Simulation summary

r2SCAN molecular dynamics run on rearranged amorphous HfO2 with F, recoil ejection of O from the surface, one trajectory with 13.32 eV imparted along the outward normal to O lying 2.49 Å below the uppermost atom and held to the surface by 2 O-Hf bonds, 1.19 nm² surface cell at 0 K (remark: a learned potential made the glass) finished: gain in potential energy (at 45.45 fs) = 10.27 eV, gain in potential energy (at 56.44 fs) = 10.81 eV
r2SCAN molecular dynamics run on initially bare Si(100), with buckled dimers (p(2×2)), after adding 13.5 F per nm², one impact of a neutral 25 eV Kr atom, incident along the normal, aimed at a point 0.1 Å from the highest Si atom, on a line that passes 1.30 Å from F 0.8 Å above the top and 1.50 Å from F 0.6 Å above the top, slab at 0 K, depths below the host's highest atom, negative above it (remark: one trajectory, not a mean) finished: gain in potential energy (at 1.3 fs) = -0.03 eV, gain in potential energy (at 9.8 fs) = 0.16 eV, gain in potential energy (at 18.5 fs) = 1.75 eV, gain in potential energy (at 27.9 fs) = 6.69 eV, gain in potential energy (at 34.7 fs) = 10.26 eV, gain in potential energy (at 46 fs) = 12.06 eV